Computed values

[TM] NbMoN₂ (space group P6₃/mmc): formation energy = -0.88 eV/atom
[r2SCAN meta-GGA] marcasite-type OsN₂: formation energy = 0.45 eV/atom
[r2SCAN meta-GGA] HfTiIr₂ (space group Pmma), 4 + 4 superlattice: formation energy = -0.98 eV/atom
[DFT-LDA] HgGeSe (space group Pmmn) (remark: doubtful: it includes the strain energy of another functional's geometry): formation energy = -0.08 eV/atom
[PBEsol+DMFT] HfFeZn₄ (space group F-43m): largest lasting moment of a d shell in the paramagnet = 0.131 μB, largest instantaneous moment of a d shell = 1.814 μB
[v2-sregTM] Te2As2S, sheet, two layers, parallel, Te over S: electron affinity = 3.99 eV
[DFT (PBEsol)] Ag₂AlGaO₄ (space group P-3m1), 3 + 3 superlattice: volume = 11.4 Å³/atom
[DFT (PBEsol)] Mg2Pd3Au3 (space group P21/m), 2 + 2 superlattice: volume = 16.0 Å³/atom
[DFT-LDA] NbAsP (space group Cm): volume = 16.4 Å³/atom
[PET-MAD-S 1.6 (machine-learned potential)] KNaTe (space group P4/nmm): elastic constant C44 = 10.05 GPa, highest zone-centre vibration of the computed cell = 193.9 cm⁻¹, Poisson's ratio (Hill average) = 0.256, longitudinal speed of sound in a polycrystal = 3.263 km/s, transverse speed of sound in a polycrystal = 1.869 km/s, elastic Debye temperature = 189.8 K
[DFT (PBEsol)] AgAsSe (space group Pnma): formation energy = -0.02 eV/atom
[HSE06 hybrid DFT] SnZnS₂, 2D sheet (remark: doubtful): electron affinity = 3.04 eV
[r2SCAN meta-GGA] HfTiIr (space group Imma): volume = 17.2 Å³/atom
[DFT (PBEsol)] SbRh₃ (space group Pm-3m): volume = 14.9 Å³/atom
[DFT (PBEsol)] Ti2SnP (space group P63/mmc): density of states within about 0.4 eV of the Fermi level = 0.703 states/eV per atom
[r2SCAN meta-GGA] HfScRu (space group Pmmm), 1 + 1 superlattice: density = 9.589 g/cm³, mean distance to the nearest neighbour = 2.828 Å, lattice constant a = 4.569 Å, lattice constant b = 4.588 Å, lattice constant c = 10.72 Å, mean distance from Hf to its 8 nearest neighbours = 2.978 Å
[r2SCAN meta-GGA] Ca₂AuN (space group Cmcm): formation energy = -0.93 eV/atom
[DFT-LDA] FeRuN4 (space group P2/m), 1 + 1 superlattice: volume = 7.9 Å³/atom
[r2SCAN meta-GGA] Zr₂Co₂Ni (space group Immm): density of states within about 0.4 eV of the Fermi level = 1.080 states/eV per atom
[r2SCAN meta-GGA] SrNiSnGe₂ (space group I4mm): density of states within about 0.4 eV of the Fermi level = 0.353 states/eV per atom
[DFT (PBEsol)] Rb₂ZrI₃Br₃ (space group R3m), 1 + 1 superlattice: volume = 38.0 Å³/atom
[WC] Ni₄InSb (space group F-43m) (remark: doubtful: it includes the strain energy of another functional's geometry): formation energy = 0.00 eV/atom
[r2SCAN meta-GGA] SmScAs2 (space group R-3m): net magnetic moment = 1.31 μB/atom
[DFT (PBEsol)] Hf₆GeBi₂ (space group P-6): calculated band gap = 0.00 eV